Calculated properties

1. trigonal Zn2SeTe (P3m1, No. 156): optB88-vdW hole mass (harmonic mean over directions) 0.218 m_e
2. LiLaTe2 (R-3m): GGA-PBEsol hole mass (harmonic mean over directions) 0.593 m_e, shear modulus (Hill average) 17.07 GPa, Young's modulus (Hill average) 43.84 GPa, elastic constant C11 62.80 GPa, elastic constant C12 21.91 GPa
3. cubic Cs3KAu4 (Pm-3m, No. 221): mBJ hole mass (harmonic mean over directions) 0.690 m_e
4. B4N3P (Cm): GLLB-SC hole mass (harmonic mean over directions) 0.331 m_e
5. Ba6SeSTe4 (C2/m): optB88-vdW hole mass (harmonic mean over directions) 0.443 m_e
6. orthorhombic Ga2B4N3P3 (C222, No. 21): GGA-PBEsol (remark: doubtful: the gap is so narrow that the bands may be inverted) hole mass (harmonic mean over directions) 0.445 m_e
7. monoclinic Sr2AlGa3S4Se4 (Pm, No. 6): r2SCAN+D4 hole mass (harmonic mean over directions) 0.763 m_e, energy of mixing from SrGa2S2Se2 and SrAl2S2Se2 in the Cccm structure 0.826 meV/atom
8. monoclinic Cu2InGaO4 (P2/m, No. 10): r²SCAN (remark: doubtful) hole mass (harmonic mean over directions) 1.167 m_e
9. orthorhombic Y2SSe2 (Immm, No. 71): GGA-PBEsol hole mass (harmonic mean over directions) 0.386 m_e, shear modulus (Hill average) 26.05 GPa, Young's modulus (Hill average) 66.08 GPa, Poisson's ratio (Hill average) 0.268, longitudinal speed of sound in a polycrystal 4.249 km/s
10. monoclinic In4SeS3 (Cm, No. 8): r2SCAN+D3(BJ) hole mass (harmonic mean over directions) 0.311 m_e
11. Ge2As2O (Cmc21): GGA-PBEsol hole mass (harmonic mean over directions) 0.382 m_e, shear modulus (Hill average) 20.47 GPa, Young's modulus (Hill average) 49.51 GPa, Poisson's ratio (Hill average) 0.210, longitudinal speed of sound in a polycrystal 3.363 km/s
12. rhombohedral calcium zirconate (R3c, No. 161): GGA-PBEsol (remark: doubtful) hole mass (harmonic mean over directions) 2.030 m_e
13. triclinic SrAs2Se4 (P1, No. 1): GGA-PBEsol hole mass (harmonic mean over directions) 0.787 m_e, shear modulus (Hill average) 6.98 GPa, Young's modulus (Hill average) 18.66 GPa, highest zone-centre vibration of the computed cell 270.7 cm⁻¹, Poisson's ratio (Hill average) 0.336, longitudinal speed of sound in a polycrystal 2.456 km/s
14. triclinic Cd2Mg3ZnS6 (P1, No. 1): r²SCAN hole mass (harmonic mean over directions) 0.559 m_e, highest zone-centre vibration of the computed cell 359.4 cm⁻¹, energy of mixing from CdZn2S3 and CdMg2S3 in the Cc structure 3.648 meV/atom
15. tetragonal Ba2HfS2Se2 (I4/mmm, No. 139): TASK (remark: doubtful) hole mass (harmonic mean over directions) 0.921 m_e
16. Rb4Br2IClF4 (Amm2): GGA-PBEsol (remark: doubtful) hole mass (harmonic mean over directions) 2.146 m_e
17. trigonal KCu3Se2 (P-3m1, No. 164): HLE17 hole mass (harmonic mean over directions) 0.880 m_e
18. trigonal HfSn3S4Se4 (P3m1, No. 156): r²SCAN (remark: doubtful) hole mass (harmonic mean over directions) 0.568 m_e
19. rhombohedral Sr2AuAs (R3m, No. 160): r²SCAN hole mass (harmonic mean over directions) 1.351 m_e, energy relative to the Fm-3m structure 80.00 meV/atom
20. Cu3ScAl2O6 (C2/m): r²SCAN (remark: doubtful) hole mass (harmonic mean over directions) 3.221 m_e
21. orthorhombic Sr3CaS2O2 (Cmmm, No. 65): GGA-PBEsol hole mass (harmonic mean over directions) 0.776 m_e, shear modulus (Hill average) 42.40 GPa, Young's modulus (Hill average) 104.6 GPa, highest zone-centre vibration of the computed cell 334.9 cm⁻¹, Poisson's ratio (Hill average) 0.234, longitudinal speed of sound in a polycrystal 5.629 km/s
22. Ba2B2S5 (P1): GGA-PBEsol hole mass (harmonic mean over directions) 1.040 m_e, shear modulus (Hill average) 8.98 GPa, Young's modulus (Hill average) 23.48 GPa, highest zone-centre vibration of the computed cell 922.7 cm⁻¹, Poisson's ratio (Hill average) 0.307, longitudinal speed of sound in a polycrystal 3.248 km/s
23. monoclinic La2GaSbTe6 (Cm, No. 8): HSE06+D3(BJ) hole mass (harmonic mean over directions) 0.437 m_e
24. MgZn2CdTe2Se2 (Pm): GGA-PBEsol hole mass (harmonic mean over directions) 0.206 m_e, shear modulus (Hill average) 18.50 GPa, Young's modulus (Hill average) 49.24 GPa, highest zone-centre vibration of the computed cell 265.9 cm⁻¹, Poisson's ratio (Hill average) 0.331, longitudinal speed of sound in a polycrystal 3.780 km/s